At the HSE06 hybrid DFT level, monoclinic MoTlOCl$_{4}$ [C2, monoclinic] (+1.5% biaxial strain in the (100) plane, other dimensions held) shows a maximum atom-resolved spin moment of 0.865 μB.
At the rVV10 level, trigonal NbMoSeTe$_{3}$ [P3m1, trigonal] (+1.5% biaxial strain in the (0001) plane) shows a spin polarization near the Fermi level of -25.54 %, a maximum atom-resolved spin moment of 0.392 μB, an E$_{strain}$ of 4.582 meV/atom and an average in-plane normal stress (+ tensile, − compressive) of 1.834 GPa.
According to DFT-LDA, Ni3CuSi2 [P6/mmm] has an atomic volume of 12.3 Å³/atom.
According to DD-r²SCANH, rhombohedral BaCaBiBr [R$\bar{3}$m, rhombohedral] has a calculated E$_{g}$ of 3.07 eV.
According to PET-OMat-S (machine-learned potential), Cs3Au2Br [Immm] (at 4 GPa) (remark: doubtful: it relaxed to a cell whose proportions differ from the given one's by over 8%; without LO-TO splitting) has a top zone-centre optical mode of 118 cm⁻¹.
At the EAM (force field) level, orthorhombic TiAu$_{5}$ [Cmmm, orthorhombic] (at 20 GPa) (remark: without LO-TO splitting) shows a top zone-centre optical mode of 242 cm⁻¹.
According to DFT (PBEsol), CuAuAgIn [I-4m2] has an incompressibility of 126 GPa.
At the r2SCAN meta-GGA level, orthorhombic TlCu$_{2}$Bi [Pmmn, orthorhombic] (remark: without LO-TO splitting) shows a top zone-centre optical mode of 189 cm⁻¹.
According to DFT-LDA, PtAg3 [Pm-3m] (remark: without LO-TO splitting) has a top zone-centre optical mode of 197 cm⁻¹.
At the DFT (PBEsol) level, CdAl4As4Te [R3m] shows a wavenumber of the lowest-lying optical phonon at the Brillouin zone centre (negative if imaginary) of 27.48 cm⁻¹.
According to DFT-LDA, tetragonal NbPt$_{6}$Ga [P4/mmm, tetragonal] (remark: doubtful: it includes the strain energy of another functional's geometry) has an E$_{form}$ of -0.59 eV per atom.
According to DFT (PBEsol), GaBP2 [P3m1] (-3% biaxial strain in the (0001) plane) has a wavenumber of the lowest-lying optical phonon at the Brillouin zone centre (negative if imaginary) of 64.75 cm⁻¹.
At the DFT (PBEsol) level, ordered Rb<sub>0.5</sub>K<sub>1.5</sub>N<sub>2</sub>F [Cm] (at 15 GPa) shows a calculated E$_{g}$ of 0.00 eV.
According to r2SCAN meta-GGA, tetragonal Ti$_{2}$ZnAl [P4/mmm, tetragonal] has a calculated E$_{g}$ of 0.00 eV.
At the HSE06 hybrid DFT level, cubic Ba$_{2}$RuInO$_{6}$ [Fm$\bar{3}$m, cubic] (remark: not the ground state) shows a calculated E$_{g}$ of 2.41 eV.
At the DFT (PBEsol) level, orthorhombic AlB$_{2}$N$_{3}$ [Cmc2$_{1}$, orthorhombic] (+1% biaxial strain in the (001) plane) shows an atomic volume of 7.3 Å³/atom.